Calculated properties

ScYSb₂ [P4/mmm] by r2SCAN+rVV10 → mean Bader charge (Y) 1.70 e, mean Bader charge (Sc) 1.61 e, mean Bader charge (Sb) -1.66 e
AlAg₄La [Cmmm] by r2SCAN → volume 20.6 Å³/atom
Sn₄AgRu [I4/mcm] by r2SCAN → states at the Fermi level 0.39 per eV per atom
Sn₂Ag₅Sr [Immm] by r2SCAN → permittivity at 633 nm (ε1) -7.2, permittivity at 633 nm (ε2) 14